Calculated properties

Pd5Sn in C2/m, +3% biaxial strain in the (010) plane / DFT-r2SCAN / volume: 15.8 Å³ per atom
SrAl2C2 in P-3m1, +0.8% biaxial strain in the (0001) plane / rSCAN / volume: 14.3 Å³ per atom
CdZnO2 in I-42d, #122 / B1WC / volume: 13.7 Å³ per atom
NaMgZnBO3Br2 in R3 / DFT-PBEsol / volume: 21.0 Å³ per atom
HfZrS3Se in Pm, #6 / r2SCAN+D3(BJ) / volume: 23.3 Å³ per atom
OsOI2 in Immm, #71 / rVV10 / volume: 25.2 Å³ per atom
Y2SiSe in R-3m, #166 / PET-OMAD-S (machine-learned potential) / volume: 23.8 Å³ per atom
Cu3InAl2 in P4/mmm, #123 / PET-OMat-S (machine-learned potential) / volume: 14.7 Å³ per atom